DFT results

At the PBEsol level, AcCsO<sub>2</sub> (R3m, no. 160) shows a calculated minimum direct energy gap of 2.97 eV.
According to r2SCAN, ilmenite-type MgGeO3 (R-3) has an electron band mass of 0.37 m_0.
At the r2SCAN level, CaInZn (P6<sub>3</sub>/mmc, no. 194) shows a photon-energy span of the hyperbolic band of 0.10 eV, a C* of 12, a perceptual lightness L* of 82, a colour coordinate a* of 1, a CIELAB b* of 12 and a minimum plasma frequency over polarization directions of 4.28 eV.
According to r2SCAN, barite-type BeF<sub>4</sub>Sr has a r2SCAN-calculated ε<sub>inf</sub> of 2.12.
At the r2SCAN+rVV10 level, Na2Mo3As3 (P-6m2) shows an E<sub>form</sub> of -0.35 eV atom⁻¹.
According to the Bethe-Salpeter equation for an X-ray absorption spectrum (on r2SCAN's bands), BrF<sub>6</sub>NO<sub>2</sub> (P2/m, no. 10) has a Bethe–Salpeter N 1s photoabsorption cross section at the lowest-energy peak of 15.325 Mb.
According to HSE06, AlCo<sub>4</sub>LiO<sub>8</sub> (F-43m, no. 216) has a calculated minimum direct energy gap of 4.01 eV.
According to r2SCAN, BaH<sub>8</sub>Mg<sub>2</sub>Rh (Pmmm, no. 47) has an E<sub>form</sub> of -0.42 eV atom⁻¹.
According to r2SCAN, LiPa7As4S12 (P1) has a magnetization M of 0.00 Bohr magnetons per atom.
According to HSE06, InAlO3 (P63/mmc) has a calculated minimum direct energy gap of 4.43 eV, a volumetric mass density of 5.82 g/cm3 and an energy relative to the most stable decomposition products of 35 meV atom⁻¹.
At the r2SCAN level, ruarsite (RuAsS) (P21/c) shows a volume per atom of 16.2 Å³ per atom.
At the r2SCAN level, Cl<sub>4</sub>K<sub>3</sub>Na (Pm-3m, no. 221) (remark: without LO-TO splitting) shows a highest Γ-point phonon frequency of 179 cm-1.
At the r2SCAN level, IrLa<sub>3</sub>Pt<sub>2</sub>Sn<sub>3</sub> (P-62m, no. 189) shows an E<sub>form</sub> of -1.11 eV atom⁻¹.
According to PBE, Zr3NbCuAl (C2) has a volume per atom of 19.1 Å³ per atom.
At the strained cells' stresses (r2SCAN) level, Be<sub>2</sub>S<sub>3</sub>Zn (Imm2, no. 44) (temperature: 300, bands: hse06, carriers: holes, doping: 19) shows a longitudinal modulus M passed to AMSET of 164 GPa.
At the r2SCAN+rVV10 level, Ga2Sb2Te5 (P-3m1) shows a magnetization M of 0.00 Bohr magnetons per atom.